Calculated properties

Compound  System  Functional  Remark  Total electron-impact ionization cross section at 100 eV [Å²]  Total electron-impact ionization cross section at 200 eV [Å²]  Total electron-impact ionization cross section at 500 eV [Å²]  Total electron-impact ionization cross section at 1000 eV [Å²]
gaseous BBr3  name: boron tribromide  binary-encounter-Bethe (BEB) theory on Hartree-Fock orbitals with an ωB97M-V threshold  not checked against measurements  12.1  9.12  5.12  3.05
gaseous CrO2Br2  name: dibromodioxochromium  binary-encounter-Bethe (BEB) theory on Hartree-Fock orbitals with an ωB97M-V threshold  not checked against measurements; its ionization threshold is unsure; Hartree-Fock's electronic state may differ from DFT's  11.8  9.66  5.85  3.60
gaseous TaEtCl4  name: tetrachloro(ethyl)tantalum  binary-encounter-Bethe (BEB) theory on Hartree-Fock orbitals with an ωB97M-V threshold  not checked against measurements; Hartree-Fock's electronic state may differ from DFT's  20.2  15.9  9.24  5.58
gaseous SiEt2Cl2  name: dichlorodiethylsilane  binary-encounter-Bethe (BEB) theory on Hartree-Fock orbitals with an ωB97M-V threshold  not checked against measurements  18.9  14.8  8.54  5.14